Computed values

AgF2, sheet | HSE06 (remark: doubtful: this k-mesh is coarse for a metal) | vacuum work function: 7.58 eV
ZrSnSe4, sheet, -1.2% biaxial strain in its plane | PW91 | vacuum work function: 5.76 eV
Hf2TiSe6, sheet, -2% uniaxial strain in its plane, at right angles to a shortest lattice vector | PBE | vacuum work function: 5.19 eV
TaMoS4, sheet, +3% biaxial strain in its plane | PBE | vacuum work function: 6.04 eV
NbSe2, sheet, +2.4% uniaxial strain in its plane, at right angles to a shortest lattice vector, other dimensions held | rSCAN | vacuum work function: 5.74 eV
PdTaNbS6, sheet, +4% biaxial strain in its plane | PBEsol | vacuum work function: 5.71 eV
NbSnSe4, sheet, on the lattice of NbSnS4 | PBE | vacuum work function: 5.22 eV
TaS2, sheet | r2SCAN | vacuum work function: 6.07 eV
VAsBr, sheet, on the lattice of TaAsBr | PBE (remark: doubtful) | vacuum work function: 4.22 eV
TaVNb2S8, sheet, +1.2% biaxial strain in its plane | PBE | vacuum work function: 5.44 eV
TiSe2, sheet, on the lattice of GeSe2 | PBE+SOC | vacuum work function: 5.33 eV
MoSnSe4, sheet | PBEsol | vacuum work function: 5.19 eV
NbWTe3S, sheet, on the lattice of NbWSe3S | PBEsol | vacuum work function: 4.72 eV
MoReS2Se2, sheet | PBEsol (remark: doubtful) | vacuum work function: 4.68 eV
HfMoTe4, sheet, -0.8% biaxial strain in its plane | PBE | vacuum work function: 5.15 eV
MoSe2, sheet, +3% biaxial strain in its plane | r2SCAN (remark: doubtful) | vacuum work function: 5.53 eV
NbWS2Te2, sheet, -0.5% biaxial strain in its plane | MS2 (remark: doubtful) | vacuum work function: 4.94 eV
Nb2Se3S, sheet | PBEsol | vacuum work function: 5.69 eV
CuZn2I6, sheet | PBE+rVV10L | vacuum work function: 5.61 eV
MoTe2, sheet, +1.5% uniaxial strain in its plane, at right angles to a shortest lattice vector | r2SCAN | vacuum work function: 4.62 eV
NbS2, sheet | r2SCAN | vacuum work function: 6.20 eV
MoReS2Te2, sheet | PBEsol (remark: doubtful) | vacuum work function: 3.75 eV
MoReSe4, sheet | r2SCAN | vacuum work function: 4.41 eV
Ta3Se5S, sheet | PBE | vacuum work function: 5.47 eV